Simulation summary

amorphous InGaZnO4 cooled from the melt at 3 K/ps, O atom (bonded to 2 In, 1 Ga and 1 Zn at 1.85 to 2.22 Å), defect-free, quenched sample 4 / LAK on r2SCAN geometries (remark: such values missed their lab check; a learned potential made the glass) / ¹⁷O quadrupolar coupling constant C_Q -2.34 MHz